Calculated properties

Si5C2Ge3 in I-4m2 by r2SCAN → near-Fermi-level density of states (DOS, window half-width ≈ 0.2 eV) 0.098 states/eV per atom
Pb2SnNbO6 in P4/mmm, No. 123 by MACE-MPA-0 (machine-learned potential) → E_f -1.8 eV atom⁻¹
TiGeO4 in P-4m2, at 2 GPa by PW91 → computed energy band gap 1.9 eV
HgCo3OF6 in Cmc21, No. 36 by PBE+U → lattice parameter along the a axis 7.152 Å, b 12.36 Å, lattice parameter c 6.169 Å
Sc2YAl2N5 in R-3m, No. 166 by LDA (remark: doubtful: the gap is so narrow that the bands may be inverted) → hole effective mass mh* harmonically averaged over directions 0.447 mₑ
PtNi2 in I4/mmm, No. 139 by PBE → near-Fermi-level density of states (DOS, window half-width ≈ 0.2 eV) 1.527 states/eV per atom, average electron speed at the Fermi level 2.923 10⁵ m/s, spin polarization P close to the Fermi level -67.08 %, maximum spin magnetic moment on a single atom 0.719 μ_B
Ga2AlP3 in P3m1, No. 156 by PBE → mean atomic volume 21 Å³ per atom
Lu2MnGa8 in P4/mmm by PBE → maximum spin magnetic moment on a single atom 2.290 μ_B
ordered Hg0.5Zn0.5S in P3m1, No. 156 by revPBE → mean atomic volume 25 Å³ per atom
Sc2InY2N5 in Immm, No. 71, at p = 6 GPa by PBEsol → lattice parameter along the a axis 3.272 Å, b 4.626 Å, lattice parameter c 16.36 Å, theoretical density 6.069 g/cm3, avg. NN distance rNN 2.269 Å, average distance from the Y site to its 6 nearest neighbors 2.335 Å
InGa2P2Sb in P3m1, No. 156 by PBEsol → E_f -0.1 eV atom⁻¹
ordered Mg0.5Zn0.5O in Pmn21, No. 31 by r2SCAN (remark: doubtful: it includes the strain energy of another functional's geometry) → configurational energy (Pm ordering taken as zero) -1.479 meV atom⁻¹
ordered AlIn0.5Ga0.5O3 in P-6m2, No. 187, at p = 6 GPa by PBEsol → mean atomic volume 11 Å³ per atom
NaCl-type HgO by PBE (remark: doubtful) → near-Fermi-level density of states (DOS, window half-width ≈ 0.4 eV) 0.193 states/eV per atom
Ga2S2Te in I41md, No. 109, +2.4% (001) biaxial strain, out-of-plane dimension fixed by LDA (remark: doubtful) → effective mass of electrons 0.20 mₑ
NaBiSe2 in R-3m, No. 166 by PBE → mean atomic volume 28 Å³ per atom